Calculated properties

compound & case & method & remark & result \\
\hline
hydroxylated α-cristobalite SiO$_{2}$(101) (single silanols, 4.9 OH/nm²) & reaction Zn-O-H* + SiH(NMe2)3 → Zn-O-SiH(NMe2)2* + HNMe2 (next cycle's ligand exchange; following O-H* + ZnMe2 → O-ZnMe* + CH4 and then O-ZnMe* + H2O → O-Zn(OH)* + CH4; the grafted Zn is bonded to one O and one OH of the surface), 1.63 nm² cell & r2SCAN+rVV10 & the reference surface relaxed to a lower form & zero-point correction to the transition-state energy (relative to the separated reactants) 0.07 eV; zero-point correction to the reaction energy (from the separated reactants to the separated products) -0.03 eV \\
β-Si$_{3}$N$_{4}$(0001) surface with 6.0 NH$_{2}$/nm² and 6.0 NH/nm² & reaction N-H* + Mn(EtCp)2 → N-Mn(EtCp)* + EtCpH (first ligand exchange), 1.50 nm² cell & r2SCAN+rVV10 & the gas's spin state is unsure & zero-point correction to the transition-state energy (relative to the separated reactants) -0.11 eV; zero-point correction to the adsorption energy before reaction 0.07 eV; zero-point correction to the reaction energy (from the separated reactants to the separated products) -0.02 eV \\
a-TeO$_{2}$ & reaction Te-O + NH3 → Te-NH2 + H-O of one molecule with one Te-O bond, at one 1.99 Å bond picked as typical, with the attacked Te bonded to 4 O, and the leaving O to 2 Te at an angle of 126° to the bond & r2SCAN+rVV10 & a learned potential made the glass; a higher saddle may lie on the way & zero-point correction to the transition-state energy (relative to the free gas and the empty glass) 0.03 eV \\
a-WO$_{3}$ & reaction W-O + H2S → W-SH + H-O of one molecule with one W-O bond, at one 2.02 Å bond picked as typical, with the attacked W bonded to 5 O, and the leaving O to 2 W at an angle of 170° to the bond & r2SCAN+rVV10 & a learned potential made the glass; its cells are open ones, with large voids; rough, as the saddle's unstable mode wasn't resolved; the attacked bond doesn't fully break & zero-point correction to the transition-state energy (relative to the free gas and the empty glass) 0.05 eV \\
β2 phase of the otherwise clean GaAs(001)-(2×4) surface & reaction PH3(g) + CH3* → PH2* + CH4(g) (exchange with a surface group; the molecule's H atom bonds to the surface group's C atom, and the rest of the molecule stays on the surface) at a surface Ga atom at the trench's edge, a neighbouring As bears H, 2.55 nm² cell & r2SCAN+rVV10 & - & zero-point correction to the transition-state energy (relative to the separated reactants) -0.01 eV \\
a-Zn$_{2}$SiO$_{4}$ & reaction Zn-O + HF → Zn-F + H-O of one molecule with one Zn-O bond, at one 2.05 Å bond picked as typical, with the attacked Zn bonded to 4 O, and the leaving O to 1 Si and 2 Zn at angles of 104° and 116° to the bond & r2SCAN+rVV10 & a learned potential made the glass; other bonds change too; rough, as the saddle's unstable mode wasn't resolved & zero-point correction to the transition-state energy (relative to the free gas and the empty glass) 0.07 eV \\
a-Hf$_{2}$Si$_{2}$O$_{5}$N$_{2}$ & reaction Si-O + HBr → Si-Br + H-O of one molecule with one Si-O bond, at one 1.6 Å bond picked for a low transition state and for a low product, with the attacked Si bonded to 3 O and 1 N, and the leaving O to 1 Si and 1 Hf at an angle of 137° to the bond & r2SCAN+rVV10 & a learned potential made the glass; the highest of 2 saddles; rough, as the saddle's unstable mode wasn't resolved; the attacked bond doesn't fully break & zero-point correction to the transition-state energy (relative to the free gas and the empty glass) 0.11 eV \\
amorphous GeSe & reaction Ge-Ge + HF → Ge-F + H-Ge of one molecule with one Ge-Ge bond, at one 2.62 Å bond picked for a low transition state, with the attacked Ge bonded to 2 Se and 2 Ge, and the leaving Ge to 1 Se and 2 Ge at angles of 81° and 101° to the bond & r2SCAN+rVV10 & a learned potential made the glass; other bonds change too & zero-point correction to the transition-state energy (relative to the free gas and the empty glass) -0.09 eV; zero-point correction to the reaction energy (from the free gas and the empty glass) -0.01 eV \\
amorphous Al2SiO5 & reaction Si-O + HCl → Si-Cl + H-O of one molecule with one Si-O bond, at one 1.61 Å bond picked as typical, with the attacked Si bonded to 4 O, and the leaving O to 2 Si at an angle of 144° to the bond & r2SCAN+rVV10 & a learned potential made the glass; other bonds change too; rough, as the saddle's unstable mode wasn't resolved; includes a lasting rearrangement of the glass & zero-point correction to the transition-state energy (relative to the free gas and the empty glass) 0.13 eV \\
a-GeS$_{2}$ & reaction S-S + CH3OH → S-OCH3 + H-S of one molecule with one S-S bond, at one 2.05 Å bond picked as typical, with the attacked S bonded to 1 S and 1 Ge, and the leaving S to 1 S and 1 Ge at an angle of 101° to the bond & r2SCAN+rVV10 & a learned potential made the glass; the highest of 2 saddles & zero-point correction to the transition-state energy (relative to the free gas and the empty glass) -0.09 eV \\
a-As$_{2}$Se$_{3}$ & reaction As-Se + H2 → As-H + H-Se of one molecule with one As-Se bond, at one 2.44 Å bond picked for a low transition state, with the attacked As bonded to 3 Se, and the leaving Se to 2 As at an angle of 84° to the bond & r2SCAN+rVV10 & a learned potential made the glass; other bonds change too & zero-point correction to the transition-state energy (relative to the free gas and the empty glass) 0.08 eV \\